Task: estimate the HSE06 result for Ba4Ti2PtO10 (Cmce) (+3% [010] uniaxial strain).
Answer: calculated Eg^dir 3.726 eV